Computed values

| Formula | Space group | Method | Result |
|---|---|---|---|
| triclinic GaCrF3 | No. 2 | r2SCAN+U+rVV10 | mean electron mass 0.58 electron masses |
| orthorhombic RbLaTeBr2 | No. 63 | r2SCAN+rVV10 | nearest neighbours (La–Br) 2.91 Å; nearest neighbours (La–Te) 3.24 Å; nearest neighbours (Rb–Br) 3.40 Å |
| Y2SnP | R-3m | r2SCAN+rVV10 | reflectance (450 nm) 40 %; reflectance (550 nm) 37 %; reflectance (633 nm) 48 %; reflectance (650 nm) 49 % |
| trigonal RbPuMo2O8 | No. 164 | DFT (r2SCAN) | net moment 0.42 μB per atom |
| rhombohedral Na3NiMn3S8 | No. 166 | DFT (r2SCAN) | field gradient Vzz (Na) -0.67 ×10²¹ V/m²; field gradient's asymmetry (Na) 0.14; quadrupole coupling size (Na) 1.69 MHz; highest NQR line (Na) 0.848 MHz; field gradient Vzz (Ni) 3.24 ×10²¹ V/m²; field gradient's asymmetry (Ni) 0.25 |
| monoclinic Sr2LaPuO6 | No. 14 | DFT (r2SCAN) | energy above hull 5 meV/atom; cohesive energy 6.08 eV/atom; density 6.72 g/cm³; formation energy with spin-orbit coupling -3.337 eV/atom |
| trigonal BaMg5As4 | No. 164 | DFT (r2SCAN) | mean electron mass 0.48 electron masses |
| monoclinic La3Pd4Cu2 | No. 12 | DFT (r2SCAN) | mean Bader charge (La) 1.58 e; mean Bader charge (Pd) -0.99 e; mean Bader charge (Cu) -0.39 e |
| tetragonal SrAu2Sn2 | No. 139 | DFT (r2SCAN) | absorption of a small sphere in water (400 to 700 nm) 23 μm²/μm³; absorption of a small sphere in water (700 to 1350 nm) 4.2 μm²/μm³ |
| orthorhombic Rb2Al2Si3S10 | No. 43 | r2SCAN+rVV10 | electrons per atom (filled shells, Rb 4p) 6.0; band centre from the valence band top (filled shells, Rb 4p) -9.79 eV; electrons per atom (filled shells, Al 3p) 1.6; electrons per atom (filled shells, Si 3p) 2.2; electrons per atom (filled shells, S 3p) 4.7; band centre from the valence band top (filled shells, S 3p) -2.11 eV |
| orthorhombic Ni3GeAs | No. 59 | DFT (r2SCAN) | width of hyperbolic range 0.00 eV; mean interband ε2 from 800 to 2500 nm 36 |
| orthorhombic Fr2OsBrClF4 | No. 42 | DFT (r2SCAN) | nearest neighbours (Os–F) 1.91 Å; nearest neighbours (Os–Cl) 2.35 Å; nearest neighbours (Os–Br) 2.50 Å; nearest neighbours (Fr–F) 3.31 Å |